{"formula": "CH3NH adsorbed on Ni/Si-terminated NiSi(111)", "xc": "optB88-vdW//rev-vdW-DF2", "remark": "the same calculation in rev-vdW-DF2 missed its lab check", "formation energy (against CH4(g), NH3(g) and H2(g)) [eV]": -0.26}
{"formula": "tetragonal perovskite TiBaO3", "case": "Co dopant on a Ba site (Co_Ba)", "xc": "DD-RSH-CAM", "remark": "the perfect host is probably unstable at 0 K", "distance from the Co atom to its nearest neighbour, O (charge +3) [Å]": 1.84, "displacement of the Co atom from the lattice site (charge +3) [Å]": 1.42, "distance from the Co atom to its nearest neighbour, O (charge +1) [Å]": 1.89, "displacement of the Co atom from the lattice site (charge +1) [Å]": 1.30, "distance from the Co atom to its nearest neighbour, O (charge 0) [Å]": 2.04, "displacement of the Co atom from the lattice site (charge 0) [Å]": 1.15}
{"formula": "the gas-phase ligand exchange Al(CH3)2Cl + SiH2Cl2 → AlH(CH3)Cl + SiHCl2CH3", "xc": "transition-state theory with Eckart tunneling on r2SCAN-D4//ωB97X-D3(BJ)", "remark": "not checked against measurements", "log10 of the rate constant in cm³ molecule⁻¹ s⁻¹ (100 °C, high-pressure limit)": -25.5, "log10 of the rate constant in cm³ molecule⁻¹ s⁻¹ (200 °C, high-pressure limit)": -23.4, "log10 of the rate constant in cm³ molecule⁻¹ s⁻¹ (300 °C, high-pressure limit)": -22.1, "log10 of the rate constant in cm³ molecule⁻¹ s⁻¹ (400 °C, high-pressure limit)": -21.1}
{"formula": "the reaction Pt(CH2CHCH2)2* → Pt(CH2CHCH2)(CH2CHCH)* + H* on Si-terminated PtSi(011) (axes b < a < c)", "xc": "r2SCAN+rVV10//rev-vdW-DF2", "remark": "the same calculation in rev-vdW-DF2 missed its lab check; the barrier may be too low, as DFT didn't follow the whole path", "activation barrier from the adsorbed reactant [eV]": 1.00, "energy of the transition state relative to the gas-phase reactant [eV]": -3.45}
{"formula": "gas-phase silylation TS for Ni(CH2CHCH2)2 + SiH4 → Ni(CH2CHCH2)(SiH3) + CH3CHCH2", "case": "singlet path", "xc": "ωB97X-D3(BJ)", "H-C distance (forming bond) [Å]": 1.76, "H-C Mayer bond order (forming bond)": 0.29}
{"formula": "Ru5Mg2B4", "sg": "Pbam", "case": "r2SCAN structure, axes c < a < b", "xc": "PBEsol + Boltzmann transport with a constant mean free path", "remark": "not checked against measurements", "transverse orbital magnetoresistance Δρ/ρ (averaged over three axes, with field times mean free path at 100 T nm) [%]": 3.0, "transverse orbital magnetoresistance Δρ/ρ (averaged over three axes, with field times mean free path at 1000 T nm) [%]": 53, "longitudinal orbital magnetoresistance Δρ/ρ (averaged over three axes, with field times mean free path at 100 T nm) [%]": 0.91, "longitudinal orbital magnetoresistance Δρ/ρ (averaged over three axes, with field times mean free path at 1000 T nm) [%]": 15}
{"formula": "entrance-channel complex of the gas-phase BCl3 + CH3OH → BCl2OCH3 + HCl protolysis", "case": "singlet", "xc": "ωB97X-D3(BJ)", "H-Cl distance (bond that the reaction forms) [Å]": 2.60, "H-Cl Mayer bond order (bond that the reaction forms)": 0.02}
{"formula": "diamond cubic Si", "sg": "Fd-3m", "case": "In on Si's site next to interstitial H, in its lowest form at each charge", "xc": "r²SCAN", "relaxation volume (charge 0) [Å³]": 18.8, "slope of the formation energy with tensile biaxial strain in the (001) plane (charge 0, minimum over orientations) [meV/%]": -150, "slope of the formation energy with tensile biaxial strain in the (001) plane (charge 0, maximum over orientations) [meV/%]": -132, "slope of the formation energy with tensile strain under uniaxial stress along [110] (charge 0, minimum over orientations) [meV/%]": -78, "slope of the formation energy with tensile strain under uniaxial stress along [110] (charge 0, maximum over orientations) [meV/%]": -56}
{"formula": "Zr–N bond cleavage in Zr(OH)3-NH2 (a cluster model of an oxidized zirconium nitride surface) by OH⁻ in aqueous solution", "case": "3 further explicit waters, etchant at 1 mol/L, hydrolysis", "xc": "ωB97M-V/SMD//B3LYP-D4", "remark": "this method missed its lab check; includes the metal's uptake of water; the metal may hold too few waters", "electronic energy of the reactant complex relative to the separated reactants [kJ/mol]": -189.4, "electronic energy of the transition state relative to the separated reactants (Zr-N breaks) [kJ/mol]": -155.6, "electronic energy of the product complex relative to the separated reactants [kJ/mol]": -177.4}
{"formula": "a single Mo adatom on Ru(0001) with Cu in a quarter of its top layer", "xc": "PBEsol", "remark": "not checked against measurements; the added element's arrangement is assumed", "hopping diffusion barrier in the easiest direction [eV]": 1.302}
{"formula": "free-standing (101) slab of tetragonal (P42/nmc) ZrO2 with 5 cation layers", "case": "indexed on a 3.6 × 3.6 × 5.2 Å cell, with 2 × (O replaced by NH) on each face per 45 Å² cell", "xc": "r2SCAN+rVV10", "remark": "not checked against measurements", "change from the bulk in the spacing between cation layers 1 and 2 (counted from the surface, mean of both faces) [%]": -1.4, "change from the bulk in the spacing between cation layers 2 and 3 (counted from the surface, mean of both faces) [%]": -0.3}
{"formula": "(-111)-oriented monoclinic HfO2 after surface hydroxylation (2.3 × 10¹⁴ terminal and 2.3 × 10¹⁴ bridging OH groups/cm²)", "case": "C atom (bonded to 3 H and N; one of 2 alike) of intact adsorbed HNMe2, coverage 0.76 per nm²", "xc": "r2SCAN ΔSCF on r2SCAN+rVV10 geometries", "remark": "its lab check passed, but had no case like this", "core-level C 1s binding energy (from the vacuum level of the adsorbate-free surface, calibrated to one measured line) [eV]": 290.61}
{"formula": "a-Al2O3 (7.2 OH/nm²)", "case": "inhibitor layer of octylphosphonic acid (bound by OctPO3H2 → OctPO3H2*), 1.11 nm² cell", "xc": "r2SCAN+rVV10", "remark": "this method missed its lab check on layers' densities and losses; one patch of a glass that a learned potential made; some protons have moved; the slab has a lower form", "saturation coverage (until sites run out or further molecules gain over 0.8 eV less than the first) [molecules per nm²]": 4.5}
{"formula": "amorphous GaZnO_x (Ga/Zn = 5/1)", "case": "Ga atom (bonded to 5 O at 1.89 to 2.09 Å), defect-free, quenched sample 2", "xc": "r²SCAN", "remark": "such values missed their lab check; a learned potential made the glass", "quadrupole coupling C_Q of ⁷¹Ga [MHz]": -18.7, "field-gradient asymmetry η": 0.32}
{"formula": "a-SiO2 (4.1 OH/nm²)", "case": "reaction O-[C3H9Si]* + MoO2Cl2 → O-MoOCl2(O[C3H9Si])* at a full inhibitor layer of (dimethylamino)trimethylsilane (bound by SiMe3(NMe2) + H* → SiC3H9* + C2H7N; 2.8 per nm²), 1.45 nm² cell", "xc": "r2SCAN+rVV10", "remark": "not checked against measurements; an unconfirmed saddle; one patch of a glass that a learned potential made; the slab has a lower form", "transition-state energy (relative to the separated reactants) [eV]": 0.93, "activation barrier (from the adsorbed state) [eV]": 1.38}
{"formula": "β polymorph of Ga2O3 (C2/m) with 9.5×10²⁰ antimony atoms per cm³ in place of 2.5% of its gallium atoms", "case": "periodic array of neutral dopants, site beside 6 O, at the undoped r2SCAN lattice, site symmetry m, no spin-orbit coupling", "xc": "LAK on r2SCAN geometries", "remark": "not checked against measurements", "theoretical mean energy of the Sb s level in the gap (above the valence band edge) [eV]": 2.43, "theoretical bottom of the Sb s level in the gap (above the valence band edge) [eV]": 2.24, "theoretical top of the Sb s level in the gap (above the valence band edge) [eV]": 2.47, "filling of the Sb s level in the gap [%]": 100, "share on Sb of the Sb s level in the gap [%]": 36}
{"formula": "Si(OH)F2–CH3 + F⁻(aq) (Si–C cleavage, low-k OSG cluster model)", "case": "3 further explicit waters, etchant at 1 mol/L, associative path", "xc": "r2SCAN-D4/SMD//B3LYP-D4", "remark": "this method missed its lab check; the change with temperature is unreliable", "log10 of the Eyring rate per bond in s⁻¹ (80 °C, 1 mol/L of etchant)": -9.0}
{"formula": "C adsorbed on free-standing monolayer 1T-PtSe2", "xc": "HSE06", "remark": "the same atoms are lower as another defect; such sites, shapes and spins missed their lab check", "height of the C atom above the sheet's outer atomic plane (charge +1) [Å]": 0.15, "Bader charge of the C atom (charge +1) [e]": -0.59, "net spin moment (charge 0) [μB]": 0.0, "distance from the C atom to its nearest neighbour, Se (charge 0) [Å]": 1.79, "height of the C atom above the sheet's outer atomic plane (charge 0) [Å]": 0.10, "Bader charge of the C atom (charge 0) [e]": -0.46}
{"formula": "MoO(OH)Br2* + H* → MoOBr2* + H2O* on Si-terminated tetragonal MoSi2(112)", "xc": "harmonic transition-state theory on rev-vdW-DF2", "remark": "this method missed its lab check on barriers; the surface itself rearranges; only an estimate, as no saddle converged; further bonds break past the saddle", "log10 of the forward rate constant in s⁻¹ (200 °C, per site at unit coverages)": 4.3, "log10 of the forward rate constant in s⁻¹ (300 °C, per site at unit coverages)": 5.9, "log10 of the forward rate constant in s⁻¹ (400 °C, per site at unit coverages)": 7.1, "log10 of the backward rate constant in s⁻¹ (300 °C, per site at unit coverages)": 11.8}
{"formula": "wurtzite-structure AlN containing 16.7 at.% magnesium and 8.33 at.% vanadium relative to total cations", "case": "stress-free, one quasi-random Al36Mg8V4N48 cell", "xc": "PBEsol", "remark": "the same calculation in r2SCAN+rVV10 missed its lab check", "electromechanical coupling kt² [%]": 9.3}
{"formula": "water-solvated dianion C6H4O2²⁻", "case": "singlet; ligand, in any protonation state: catecholate", "xc": "B3LYP-D4/C-PCM with no outer waters", "zero-point energy [kJ/mol]": 218.0}
{"formula": "Mo(110), with half a layer of O in threefold hollows (2×1)", "case": "N atom (in C9H17HfN2; bonded to 2 C and Hf, and to Mo of the surface) of reacted HfCp(NMe2)3 (split into C9H17HfN2 (on Mo and O) and C2H6N (on Mo)), coverage 0.89 per nm²", "xc": "r2SCAN on r2SCAN+rVV10 geometries", "remark": "other products may be lower", "Bader charge of N (ground state) [e]": -1.26, "Bader charge of N (with the core hole, counting its charge) [e]": -1.20, "adsorbate's gain of Bader electrons with the core hole (which overstates the charge transfer)": 0.53}
{"formula": "Al2O3 on In3GaZn2O8 (both amorphous)", "case": "In atom (bonded to 4 O at 2.08 to 2.12 Å; 4.0 Å from the defect's centre; 0.8 Å into the amorphous Al2O3 from the interface) at an O vacancy with added H (charge +3; 2.2 Å into the amorphous In3GaZn2O8 from the interface) in a stack", "xc": "r2SCAN ΔSCF on HSE06 geometries", "remark": "atoms' shifts narrowly missed their lab check; one small model of the interface; includes a wider rearrangement of the stack; atoms move off their sites; the passivant doesn't stay bonded at the defect; a final state kept from drawing electrons into an empty level; includes this model's interface dipole", "core-level In 3d binding-energy shift (relative to the mean line inside the amorphous In3GaZn2O8 without the defect) [eV]": 1.60}
{"formula": "Ta", "sg": "Im-3m", "case": "Si on Ta's site at the coherent twin boundary on (112), after sliding sideways from the ideal structure", "xc": "r²SCAN", "Bader charge of Si (on the site nearest the fault plane) [e]": -1.11, "distance from Si to its nearest atom (on the site nearest the fault plane) [Å]": 2.78, "Bader charge of Si (far from the fault) [e]": -1.13, "distance from Si to its nearest atom (far from the fault) [Å]": 2.837, "relaxation volume (far from the fault) [Å³]": -5.0}
{"formula": "L12 AuCu3", "sg": "Pm-3m", "case": "averaged over orientations, single crystal with fully diffuse surfaces", "xc": "r2SCAN + a Boltzmann size-effect model", "remark": "not checked against measurements; its bulk resistivity comes from a calculation that missed its lab check", "thin-film resistivity at 295 K (5 nm thick) [μΩ cm]": 11.1, "thin-film resistivity at 295 K (10 nm thick) [μΩ cm]": 7.41, "thin-film resistivity at 295 K (20 nm thick) [μΩ cm]": 5.34, "thin-film resistivity at 295 K (50 nm thick) [μΩ cm]": 3.98}
{"formula": "Zr5InPb3", "sg": "P63/mcm", "case": "r2SCAN structure", "xc": "PBEsol + Boltzmann transport with a constant relaxation time", "remark": "the same calculation in r2SCAN missed its lab check on Hall coefficients for a constant mean free path; so anisotropic that a polycrystal's value can lie far from the mean", "ordinary weak-field Hall coefficient at 295 K (negative if electron-like) (field along a) [×10⁻¹⁰ m³/C]": -2.14, "ordinary weak-field Hall coefficient at 295 K (negative if electron-like) (field along c) [×10⁻¹⁰ m³/C]": 6.51, "ordinary weak-field Hall coefficient at 295 K (negative if electron-like) (averaged over directions) [×10⁻¹⁰ m³/C]": 0.743}
{"formula": "otherwise clean GaN(10-10), with one Al atom in the nearest like top site that isn't bonded to the site", "case": "reaction H* + H* → H2(g) (recombinative desorption) at two bonded surface atoms (Ga-H and N-H), 1.32 nm² cell", "xc": "HSE06-D3(BJ)//r2SCAN+rVV10", "remark": "r2SCAN+rVV10 missed its lab check on barriers", "activation barrier [eV]": 2.53, "reverse barrier (from the adsorbed products) [eV]": 0.69}
{"formula": "clean TiN(100)", "case": "etch step *Ti + *NH2 + HCl(g) → *Ti-Cl + NH3(g) (HCl turning NH2 into NH3; once the site has reacted with 2 HCl), 1.16 nm² cell", "xc": "RPBE//r2SCAN+rVV10", "remark": "not checked against measurements; its electronic state is in doubt", "adsorption energy before reaction (negative if bound) [eV]": -0.23, "reaction energy (from the separated reactants to the adsorbed products, before desorption) [eV]": -1.91}
{"formula": "amorphous Ga2O3", "case": "O atom (neighbours Ga at 1.85 Å (which has 4 O), Ga at 1.89 Å (5 O), Ga at 1.91 Å (3 O); 3.06 Å from the defect) at an O vacancy (charge +1; the missing O was bonded to 3 Ga; nearest metals Ga at 1.8 Å, Ga at 2.1 Å, Ga at 3.0 Å, Ga at 3.2 Å and Ga at 3.3 Å)", "xc": "HSE06 on r2SCAN geometries", "remark": "not checked against measurements; a learned potential made the glass; this form is never the stable one in HSE06", "isotropic ¹⁷O hyperfine coupling [MHz]": -65.0, "principal ¹⁷O hyperfine value (smallest in size) [MHz]": -51.5, "principal ¹⁷O hyperfine value (middle in size) [MHz]": -51.7, "principal ¹⁷O hyperfine value (largest in size) [MHz]": -91.9}
{"formula": "dissociation of adsorbed O2 into 2 adsorbed O atoms on Rh(111) at an O precoverage of 9.9 nm⁻²", "case": "1.01 nm² cell", "xc": "optB88-vdW//rev-vdW-DF2", "remark": "not checked against measurements; the layer rearranges into a higher form than its reference, and a lower one may exist; the search may have missed a lower arrangement of the layer", "reaction energy (each species adsorbed separately) [eV]": -1.18}
{"formula": "Si–N bond cleavage by F⁻ in the silicon nitride cluster model Si(OH)3-NHSiH3 in aqueous solution", "case": "3 further explicit waters, etchant at 1 mol/L, associative path", "xc": "r2SCAN-D4/SMD//B3LYP-D4", "remark": "this method missed its lab check; in ωB97M-V/SMD it lies below a neighboring minimum, so is no barrier from that side", "Gibbs energy of the third transition state relative to the separated reactants (H transfer, 25 °C) [kJ/mol]": 45.7}
{"formula": "clean (110) facet of W", "case": "reaction MoCl5 → MoCl4* + Cl* at a full inhibitor layer of benzaldehyde (bound by benzaldehyde → C7H5O* + ½ H2; 2.0 per nm²), less one molecule per cell,, 1.48 nm² cell", "xc": "r2SCAN+rVV10", "remark": "not checked against measurements", "transition-state energy (relative to the separated reactants) [eV]": -6.40, "activation barrier (from the adsorbed state) [eV]": 0.35, "shift of the transition-state energy by the inhibitor (inhibited less uninhibited surface, each at its best site) [eV]": 0.36, "reaction energy (from the separated reactants to the adsorbed products) [eV]": -6.71}